hexagonal Zr5Sb3S (P6_3/mcm)
functional: r2SCAN
remark: without LO-TO splitting
highest Γ-point phonon frequency: 406 1/cm

orthorhombic LaYO3, mobile holes (h⁺)
functional: r2SCAN + spin-orbit coupling
Seebeck coefficient S at T = 300 K and doping concentration 1e+18 cm⁻³: 744 μV K⁻¹
Seebeck coefficient S at T = 300 K and doping concentration 1e+19 cm⁻³: 546 μV K⁻¹
Seebeck coefficient S at T = 300 K and doping concentration 1e+20 cm⁻³: 348 μV K⁻¹
Seebeck coefficient S at T = 300 K and doping concentration 1e+21 cm⁻³: 155 μV K⁻¹

DyAsSe (Pnma), at 600 K
functional: r2SCAN
remark: metallic, and in good metals electrons carry most of the heat; the lattice part leaves out scattering by electrons, so may be too high
lattice thermal conductivity (k_L): 2.8 W/mK
isotopically pure lattice thermal conductivity: 2.8 W/mK
lattice thermal conductivity at a crystallite size of 100 nm: 2.4 W/mK
lattice thermal diffusivity: 1.5 mm²/s
isochoric heat capacity Cv: 1.85 MJ/(m³ K)
anharmonic linewidth/frequency (heat-capacity-weighted, %): 1.7

α′H-Ca2SiO4
functional: r2SCAN
frequency of the strongest IR mode: 921 1/cm
integrated intensity of the strongest infrared absorption band: 834 km/mol
total infrared absorption intensity: 4692 km/mol
highest infrared-active longitudinal optical mode frequency: 1017 1/cm

orthorhombic TaNiP (Pnma)
functional: r2SCAN
average vibrational frequency of the tantalum atoms: 136 1/cm
average vibrational frequency of the nickel atoms: 195 1/cm
average vibrational frequency of the phosphorus atoms: 348 1/cm

monoclinic Mn2PdO6 (C2/m)
functional: r2SCAN+U+rVV10
remark: without LO-TO splitting
highest Γ-point phonon frequency: 636 1/cm

Fe5O4F8 (Cmmm)
functional: r2SCAN+U and HSE06
frequency of the strongest IR mode: 588 1/cm
integrated intensity of the strongest infrared absorption band: 3308 km/mol
total infrared absorption intensity: 11311 km/mol
highest infrared-active longitudinal optical mode frequency: 749 1/cm

monoclinic Sr2Pd2In (C2/c)
functional: r2SCAN
F_vib including zero-point energy at 50 K: 17 meV/atom
F_vib including zero-point energy at 100 K: 10 meV/atom
F_vib including zero-point energy at 200 K: -19 meV/atom
F_vib including zero-point energy at 298 K: -60 meV/atom
F_vib including zero-point energy at 600 K: -230 meV/atom
F_vib including zero-point energy at 1000 K: -515 meV/atom

B1 CdSe
functional: HSE06 + spin-orbit coupling
intrinsic electron or hole concentration at 300 K: 1.2e+17 cm^-3
intrinsic electron or hole concentration at 600 K: 5.9e+18 cm^-3
intrinsic electron or hole concentration at 900 K: 2.7e+19 cm^-3

tetragonal AgCd2AlSe4 (I-42m)
functional: r2SCAN+rVV10 and r2SCAN
remark: signs depend on the cell's orientation
piezoelectric charge coefficient d14: -13.0 pC/N
piezoelectric charge coefficient d36: -7.5 pC/N

monoclinic CsHS2O6F2 (C2/c), mobile electrons
functional: r2SCAN + spin-orbit coupling
largest ratio of power factor to scattering time at 300 K: 3.1 ×10¹⁰ W/(m K² s)
largest ratio of power factor to scattering time at 600 K: 8.7 ×10¹⁰ W/(m K² s)
largest ratio of power factor to scattering time at 900 K: 16 ×10¹⁰ W/(m K² s)

tetragonal Na4UMo4O16 (I4_1/a)
functional: r2SCAN+U
high-frequency edge of the phonon DOS: 959 1/cm
frequency of the highest longitudinal optical (LO) mode at the Γ point: 954 1/cm
phonon band center: 354 1/cm
Debye characteristic temperature from the first moment of the phonon spectrum: 679 K
width of the largest phonon bandgap: 257 1/cm
zero-point vibrational energy: 65.8 meV/atom

cubic Ba2ScSbO6 (Fm-3m)
functional: r2SCAN
static k value: 20
experiment: Ba2ScSbO6 (tetragonal): static permittivity = 24.3 (at 1 MHz)

Pr(SO4)(OH) (P21/c), at 300 K
functional: r2SCAN
frequency below which phonons contribute 50% of κ_L in 100 nm grains: 60 1/cm
frequency below which phonons contribute 90% of κ_L in 100 nm grains: 179 1/cm

cubic ordered ZnTe0.25Se0.75 (P-43m)
functional: r2SCAN+rVV10
F_vib including zero-point energy at 50 K: 27 meV/atom
F_vib including zero-point energy at 100 K: 22 meV/atom
F_vib including zero-point energy at 200 K: -1 meV/atom
F_vib including zero-point energy at 298 K: -34 meV/atom
F_vib including zero-point energy at 600 K: -180 meV/atom
F_vib including zero-point energy at 1000 K: -433 meV/atom

cubic BaSiF6 (Fm-3m)
functional: r2SCAN
remark: has imaginary modes; without LO-TO splitting
highest Γ-point phonon frequency: 706 1/cm

triclinic Sr4ZrN4 (P-1)
functional: HSE06 + spin-orbit coupling
S_undoped(900 K) with DOS scattering: -985 μV K⁻¹

tetragonal Cu2CdSiSe4 (I-42m)
functional: r2SCAN
one-dimensional rms displacement of Cu atoms at 298 K: 0.137 angstrom
one-dimensional rms displacement of Cd atoms at 298 K: 0.130 angstrom
one-dimensional rms displacement of Si atoms at 298 K: 0.092 angstrom
one-dimensional rms displacement of Se atoms at 298 K: 0.102 angstrom

trigonal InGaTeSe (P3m1)
functional: r2SCAN+rVV10 and r2SCAN
mean ε_∞: 9.28

triclinic K2Zn(NH2)4 (P-1), mobile holes (h⁺)
functional: HSE06 + spin-orbit coupling
Seebeck coefficient S at T = 300 K and doping concentration 1e+18 cm⁻³: 624 μV K⁻¹
Seebeck coefficient S at T = 300 K and doping concentration 1e+19 cm⁻³: 426 μV K⁻¹
Seebeck coefficient S at T = 300 K and doping concentration 1e+20 cm⁻³: 235 μV K⁻¹
Seebeck coefficient S at T = 300 K and doping concentration 1e+21 cm⁻³: 76 μV K⁻¹

monoclinic SrMnHfN3 (P2_1/m)
functional: r2SCAN+U and HSE06
frequency of the strongest IR mode: 266 1/cm
integrated intensity of the strongest infrared absorption band: 1541 km/mol
total infrared absorption intensity: 7875 km/mol
highest infrared-active longitudinal optical mode frequency: 773 1/cm

tetragonal Ag2InAlTe4 (I-4)
functional: r2SCAN and r2SCAN+rVV10
remark: signs depend on the cell's orientation
Pockels coefficient r41: 6.13 pm/V
Pockels coefficient r63: 5.78 pm/V
Pockels coefficient r13: 1.27 pm/V
Pockels coefficient r51: 1.25 pm/V

tetragonal Ba2ZrSe2S2 (I4/mmm)
functional: r2SCAN+rVV10
dω/dP of the highest-frequency phonon: 13.1 cm-1/GPa
−∂ln ν/∂ln V for the topmost phonon mode: 2.17
min. Grüneisen γ (modes ≥ 50 cm-1): 0.5
bulk modulus B: 58 GPa

tetragonal YAgCr2O8 (I-4)
functional: r2SCAN
rms vibrational amplitude of oxygen in the c direction at 298 K: 0.102 angstrom
root mean square atomic displacement (O, ⊥ c, 298 K): 0.097 angstrom